Computed values

adsorbate-free W(110), C atom (in C4H4; bonded to H and 2 C, and to 2 W of the surface) of reacted thiophene (split into C4H4 (on W) and S (on W)), θ = 0.88 nm⁻²
functional: r2SCAN ΔSCF on r2SCAN+rVV10 geometries
remark: its lab check passed, but had no case like this; other products may be lower
carbon 1s electron binding energy below the Fermi level after calibration against a single experimental peak: 284.37 eV

α-cristobalite SiO<sub>2</sub>(101) surface with 4.9 single silanol groups per nm², C atom (in C4H11OSi; bonded to 2 H, O and C) of the adsorbed product of the step O-H* + SiMe3(OEt) → O-SiMe2(OEt)* + CH4, θ = 0.61 nm⁻²
functional: PBEsol ΔSCF on r2SCAN+rVV10 geometries
remark: its lab check passed, but had no case like this; the product may have lower forms
C 1s core-level binding energy (CLBE, from the surface's pre-adsorption vacuum level, aligned to one measured peak): 292.62 eV

Mo(110), with half a layer of O in threefold hollows (2×1), C atom (in C8H8O2Ru; bonded to O and Ru, and to 3 Mo of the surface) of reacted tricarbonyl(1,3-cyclohexadiene)ruthenium (split into C8H8O2Ru (on Mo and O) and CO (on Mo)), coverage 0.89 per nm²
functional: r2SCAN ΔSCF on r2SCAN+rVV10 geometries
remark: its lab check passed, but had no case like this; other products may be lower
carbon 1s electron binding energy below the Fermi level after calibration against a single experimental peak: 285.28 eV

OH-terminated m-HfO<sub>2</sub>(-111) (terminal OH: 2.3 nm⁻², bridging OH: 2.3 nm⁻²), C atom (bonded to 3 C and Ru; one of 2 alike) of intact adsorbed tricarbonyl(2,3-dimethylbutadiene)ruthenium, θ = 0.76 nm⁻²
functional: r2SCAN ΔSCF on r2SCAN+rVV10 geometries
remark: its lab check passed, but had no case like this
C 1s core-level binding energy (CLBE, from the surface's pre-adsorption vacuum level, aligned to one measured peak): 290.89 eV